{"formula": "WMoTe4", "sg": "P21/m", "case": "Sb substituting for Te (site 1 of 4), 12.5% Sb", "xc": "PBE", "DOS near EF (about ±0.4 eV) [states/eV per atom]": 0.337}
{"formula": "Al2Cu", "sg": "No. 164", "case": "neutral Cu_i defect, biaxially strained by +2% in the (0001) plane ({111} in cubic notation), cell of 27 atoms", "xc": "PBE", "remark": "doubtful", "DOS near EF (about ±0.4 eV) [states/eV per atom]": 0.298}
{"formula": "Zr2CSn MAX phase", "xc": "r²SCAN", "DOS near EF (about ±0.4 eV) [states/eV per atom]": 0.365}
{"formula": "Re2S3Se", "sg": "P3m1", "xc": "LDA", "DOS near EF (about ±0.4 eV) [states/eV per atom]": 0.726}
{"formula": "La7Sc", "sg": "No. 187", "xc": "vdW-DF-C09", "DOS near EF (about ±0.4 eV) [states/eV per atom]": 1.753}
{"formula": "CuAl7", "sg": "No. 12", "case": "-3.6% biaxial epitaxial strain on (001), i.e. {111} referred to the cubic parent cell", "xc": "LDA", "DOS near EF (about ±0.4 eV) [states/eV per atom]": 0.354}
{"formula": "Cs2BaHfS4", "sg": "P-3m1", "case": "Sc substituting for Ba, 1 in 4", "xc": "WC", "DOS near EF (about ±0.4 eV) [states/eV per atom]": 0.565}
{"formula": "Si2CGe", "sg": "R3m", "case": "neutral C-on-Si antisite (3-fold site), 28-atom cell", "xc": "PBEsol", "DOS near EF (about ±0.4 eV) [states/eV per atom]": 0.257}
{"formula": "Ti2AgAl5", "sg": "P2", "case": "W substituting for Ti (site 2 of 2), 25% W", "xc": "r²SCAN", "DOS near EF (about ±0.4 eV) [states/eV per atom]": 0.586}
{"formula": "TiGeSi", "sg": "No. 22", "case": "Ga_Ge defect, substitution level 1/12", "xc": "r²SCAN+D3(BJ)-ATM", "DOS near EF (about ±0.4 eV) [states/eV per atom]": 0.368}
{"formula": "Cu2NF", "sg": "No. 115", "case": "C_N defect, 12.5% C doping", "xc": "PBE", "DOS near EF (about ±0.4 eV) [states/eV per atom]": 0.333}
{"formula": "HfAl3", "sg": "No. 12", "case": "neutral V_Hf defect, 32 atoms/cell", "xc": "r²SCAN", "DOS near EF (about ±0.4 eV) [states/eV per atom]": 0.277}
{"formula": "KNa3", "sg": "No. 225", "xc": "PBE", "DOS near EF (about ±0.4 eV) [states/eV per atom]": 0.537, "intraband plasma frequency ωp (isotropic average) [eV]": 4.428, "orientationally averaged ρλ figure of merit [10⁻¹⁶ Ω m²]": 19.96, "enthalpy of mixing ΔH_mix with respect to pure Im-3m sodium and Im-3m potassium [meV per atom]": 22.97}
{"formula": "orthorhombic PtSi", "sg": "Pnma", "case": "(010) surface, 3.6 Å film", "xc": "optB88-vdW", "remark": "doubtful", "DOS near EF (about ±0.4 eV) [states/eV per atom]": 0.519}
{"formula": "NbMoS2Se2", "sg": "No. 156", "case": "-0.8% biaxial strain in the (0001) plane", "xc": "LDA", "DOS near EF (about ±0.4 eV) [states/eV per atom]": 0.394}
{"formula": "fluorite-type AuAl2", "xc": "PBEsol", "DOS near EF (about ±0.4 eV) [states/eV per atom]": 0.302}
{"formula": "Sn3CSi12", "sg": "No. 119", "xc": "r²SCAN", "DOS near EF (about ±0.4 eV) [states/eV per atom]": 0.138, "mixing energy relative to SnSi3 and CSi3 in the P-4m2 structure [meV per atom]": 127.4}
{"formula": "NbWSe4", "sg": "No. 59", "case": "neutral Li_i defect, 24 atoms/cell", "xc": "LDA", "remark": "doubtful", "DOS near EF (about ±0.4 eV) [states/eV per atom]": 0.377}
{"formula": "TaNbS4", "sg": "No. 187", "case": "neutral C_i defect, 24 atoms/cell", "xc": "PBE", "remark": "doubtful", "DOS near EF (about ±0.4 eV) [states/eV per atom]": 0.531}
{"formula": "SnGe2", "sg": "No. 156", "case": "neutral F_i defect, 24 atoms/cell", "xc": "optB86b-vdW", "DOS near EF (about ±0.4 eV) [states/eV per atom]": 0.147}
{"formula": "HfTaSe4", "sg": "No. 164", "case": "neutral V_Hf defect, 24 atoms/cell", "xc": "r²SCAN+rVV10", "DOS near EF (about ±0.4 eV) [states/eV per atom]": 0.586}
{"formula": "Mo3GeSi5", "sg": "No. 42", "xc": "r²SCAN+SOC", "DOS near EF (about ±0.4 eV) [states/eV per atom]": 0.103}
{"formula": "ZrAl3", "sg": "No. 12", "case": "Cd_Al defect (site 3 of 3), substitution level 1/24", "xc": "PBE", "DOS near EF (about ±0.4 eV) [states/eV per atom]": 0.277}
{"formula": "HfZrTi2Si8", "sg": "C222", "case": "neutral Zr-on-Si antisite (next to 2 Hf, 5 Si, 2 Ti and 1 Zr), 36-atom cell", "xc": "PBEsol", "DOS near EF (about ±0.4 eV) [states/eV per atom]": 0.406}